Simulation summary

Compound; Functional; Remark; Result
gas-phase reaction B(NiPr2)3 → BH(NiPr2)2 + iPrN=CMe2; transition-state theory on PBE0-D3(BJ); not checked against measurements; "lg(k∞/s⁻¹) at T = 200 °C -14.1; lg(k∞/s⁻¹) at T = 300 °C -9.2; lg(k∞/s⁻¹) at T = 400 °C -5.7"
the reaction SiClN(CH3)2* → SiN(CH3)2* + Cl* on Si-terminated Mo3Si(110); rev-vdW-DF2; -; "r(Si···Cl) of the scissile bond in the transition structure 2.98 Å; imaginary frequency of the transition state (magnitude, rigid slab) 104 1/cm; q_Bader(ads) at the TS -0.40 e; ZPE correction to Ea,fwd -0.04 eV"